Calculated properties

BaNb₂O₃(AsO₄)₂ [R3̄m] by HSE06 => electronic permittivity 3.66, refractive index 1.91, birefringence 0.100, reflectance below the gap 0.098, electronic polarisability 27.9 Å³ per formula unit